Simulation summary

- 2H-WTe2 in No. 194: r2SCAN+rVV10 cell volume per atom 25.7 Å3/atom